formula & symmetry & system & method & remark & maximum host-atom displacement [Å] \\
\hline
TaW2SnS8 & Imm2 & neutral F interstitial, 24-atom cell & r2SCAN+rVV10 & doubtful: the cells may differ in a second way, such as a distortion that only some of them made, so their differences needn't come from the stated change & 1.170 \\
CsNaPbF6 & P312 & neutral F self-interstitial, calculated in a cell of 27 atoms & hybrid DFT (HSE06) & - & 1.101 \\